[vdW-DF-C09] AuCu4 (space group #166), (10-11) facet, 6.9 Å film (remark: doubtful: it includes the strain energy of another functional's geometry): surface formation energy = 1.91 J m-2 [experiment: Cu0.8Au0.2 (alloy): mean surface energy = 1.16 J/m² (1123 K)]
[PET-OMAD-S (machine-learned potential)] rock-salt zirconium(III) nitride (space group #225), (001) facet, 13.8 Å film: surface formation energy = 1.43 J m-2
[PBEsol] In2Al3P4As (space group #160), (11-20) facet, 6.0 Å film: surface formation energy = 0.84 J m-2
[WC] fluorite-type cobalt disilicide, (111) facet, 12.2 Å film (remark: doubtful: it includes the strain energy of another functional's geometry): surface formation energy = 1.71 J m-2
[PET-MAD-S 1.6 (machine-learned potential)] TaRe2 (space group #139), (110) facet, 4.5 Å film: surface formation energy = 2.88 J m-2
[SevenNet-l3i5 (machine-learned potential)] Cu2InAlO4 (space group C2/m), (010) surface, 7.7 Å film: surface formation energy = 0.74 J m-2
[PBEsol] Ti2N2O (space group Cmc21), (010) surface, 12.0 Å film: surface formation energy = 1.42 J m-2
[PBE] NbSiC2 (space group #186), (11-20) facet, 8.0 Å film (remark: doubtful: it includes the strain energy of another functional's geometry): surface formation energy = 1.66 J m-2
[SevenNet-0 (machine-learned potential)] Mn3FeTe4 (space group #164), (10-10) facet, 7.1 Å film: surface formation energy = 0.36 J m-2
[PET-MAD-S 1.6 (machine-learned potential)] LiRuIn2 (space group Fm-3m), (110) surface, 11.4 Å film: surface formation energy = 1.00 J m-2
[r²SCAN] GaAlP2 (space group #156), (11-20) facet, 5.8 Å film: surface formation energy = 0.94 J m-2
[PET-OMat-S (machine-learned potential)] beta-MoB2 (space group R-3m), (11-20) surface, 6.0 Å film: surface formation energy = 2.97 J m-2